Computed values

titanium tetrachloride (P2/c, no. 13), using the HfCl4 cell parameters by DFT-LDA (remark: doubtful) -> directionally averaged hole effective mass (harmonic mean) 1.762 m_0
YAl4BN6 (P3m1) by DFT-LDA (remark: doubtful) -> directionally averaged hole effective mass (harmonic mean) 1.043 m_0
Ca5 O6 Zn1 (P-6m2, no. 187), +3% (0001) biaxial strain by PBE+D3 -> directionally averaged hole effective mass (harmonic mean) 3.142 m_0
potassium trifluorostannate(II) (Pm-3m, no. 221) by GGA-PBEsol -> directionally averaged hole effective mass (harmonic mean) 0.206 m_0, G_VRH 14.07 GPa, E_VRH 38.35 GPa, elastic stiffness constant C11 96.23 GPa, elastic stiffness constant C12 21.94 GPa
CaAl2HfO6 (R32) by GGA-PBEsol -> directionally averaged hole effective mass (harmonic mean) 0.918 m_0
ordered Mg0.5Hg0.5S (R3m, no. 160) by PBE+D3 -> directionally averaged hole effective mass (harmonic mean) 0.299 m_0, G_VRH 14.56 GPa, E_VRH 40.37 GPa, elastic stiffness constant C11 84.83 GPa, elastic stiffness constant C12 50.85 GPa
SnCdSe2, sheet, on the lattice of SnHgSe2 by r²SCAN -> directionally averaged hole effective mass (harmonic mean) 0.653 m_0
Ga5P2As3 (I-4m2), -1.6% biaxial strain in the (001) plane by DFT-LDA -> directionally averaged hole effective mass (harmonic mean) 0.140 m_0, ΔE vs. the undeformed cell 4.846 meV atom⁻¹, average in-plane stress (tensile positive) -2.235 GPa